DFT results

ordered TaAs0.5P0.5 (Pmm2, no. 25), 2 + 2 superlattice by PET-OMat-S (machine-learned potential) => enthalpy of formation -0.71 eV atom⁻¹
ZrTiIr (Imma, no. 74) by DFT (r2SCAN) => density of electronic states g(E) within roughly 0.4 eV on either side of the Fermi level 0.705 states/eV per atom